compound	symmetry	case	functional	remark	result
LaYAl2O6	No. 155	-0.5% biaxial strain in the (0001) plane	DFT (PBE)	-	strain energy 0.860 meV atom⁻¹; mean in-plane normal stress in the tension-positive convention -2.251 GPa
AgCu2Ga	F-43m	-	DFT (PBE)	-	density of states within about 0.2 eV of the Fermi energy 0.278 states/eV per atom; Fermi velocity averaged over the Fermi surface 11.80 10⁵ m/s
In5GaSb6	No. 12	at 0.5 GPa	DFT (PBE)	-	V/N 28.0 A^3/atom
In2SeS	No. 187	-	PBE+D3(BJ)	-	electron effective mass 0.10 mₑ
Hf2TaNbC4	No. 12	+2.25% shear strain between [010] and [100]	r2SCAN meta-GGA	-	average distance from each atom to its closest neighbor 2.242 Å; shortest Ta nearest-neighbour distance 2.224 Å; distance from tantalum to the furthest atom in its first coordination sphere 2.263 Å
alumina	No. 148	+1.6% biaxial strain in the (0001) plane, other dimensions held	PET-OMat-S+D3(BJ) (machine-learned potential)	-	strain energy 8.021 meV atom⁻¹; mean in-plane normal stress in the tension-positive convention 8.602 GPa
monoclinic hafnium oxide	No. 14	+2.4% biaxial strain in the (001) plane, other dimensions held	DFT (PBEsol)	-	strain energy 20.83 meV atom⁻¹; mean in-plane normal stress in the tension-positive convention 12.05 GPa
Ge9Si	No. 160	-1.5% biaxial strain in the (0001) plane	GFN1-xTB (tight binding)	-	V/N 23.7 A^3/atom
Fe7Co	No. 229	-	r2SCAN meta-GGA	-	density of states within about 0.2 eV of the Fermi energy 0.657 states/eV per atom; spin polarisation of the electronic states near the Fermi level -61.86 %; maximum atom-resolved spin moment 2.736 μ_B
Ge3Si5C4	No. 6	-1.6% biaxial strain in the (100) plane	DFT (PBE)	-	V/N 13.5 A^3/atom
SiPbN2F2	No. 65	-	DFT (PBEsol)	-	V/N 11.7 A^3/atom
LaMnPS	No. 129	-	MACE-MPA-0 (machine-learned potential)	doubtful: it relaxed to a cell whose proportions differ from the given one's by over 8%	V/N 18.5 A^3/atom
Cu2In2SSe3	C2	-	PET-OMAD-S (machine-learned potential)	-	E_form -0.43 eV/atom
BiSb3S6	-	sheet	DFT (PBE)	doubtful	electron affinity 5.14 eV
tellurium dibromide	No. 136	at 1 GPa	rev-vdW-DF2	-	V/N 37.5 A^3/atom
SnAl2	Immm	+1.6% biaxial strain in the (010) plane, other dimensions held	PBE+SOC	-	density of states within about 0.2 eV of the Fermi energy 0.460 states/eV per atom; Fermi velocity averaged over the Fermi surface 13.67 10⁵ m/s